Y2ZnTiO6 in P2_1/c / HSE06 / calculated min. direct gap 4.82 eV / calculated energy gap including spin-orbit interaction 4.81 eV
CaMn2Sb2 in P-3m1 / HSE06 / calculated min. direct gap 1.94 eV / calculated energy gap including spin-orbit interaction 0.74 eV
PbGe3S4 in Pm / r²SCAN+rVV10 / calculated min. direct gap 1.48 eV / calculated energy gap including spin-orbit interaction 0.81 eV
Cs2Nd2PaS6 in C2/m / HSE06 (remark: 4f levels left out) / calculated min. direct gap 1.83 eV
TeF4 in P2_12_12_1 / r²SCAN+rVV10 / calculated min. direct gap 5.38 eV / calculated energy gap including spin-orbit interaction 5.17 eV
Ta2PtS5 in Cmcm / HSE06 / calculated min. direct gap 0.40 eV / calculated energy gap including spin-orbit interaction 0.41 eV / calculated lowest direct bandgap including spin-orbit interaction 0.41 eV
CsPO2S in P-1 / HSE06 / calculated min. direct gap 5.56 eV / calculated energy gap including spin-orbit interaction 5.56 eV
C16H13N3S in P-1 / HSE06 / calculated min. direct gap 3.10 eV / calculated energy gap including spin-orbit interaction 3.09 eV
SrTe3 in Pnma / r²SCAN+rVV10 / calculated min. direct gap 1.17 eV / calculated energy gap including spin-orbit interaction 1.10 eV
Ni5O8 in C2/m / HSE06 / calculated min. direct gap 2.33 eV
C34H22N4O8 in P-1 / r²SCAN+rVV10 / calculated min. direct gap 2.39 eV
Cs2PuO2Cl4 in C2/m / HSE06 / calculated min. direct gap 2.83 eV